First-principles data

SrO(100)/ScAlN2(010) [wurtzite (10-10)] interface; r2SCAN+rVV10; work of separation: 1.14 J m-2; shortest interatomic distance across the interface: 2.15 Å; interface dipole potential step ΔV: -1.66 eV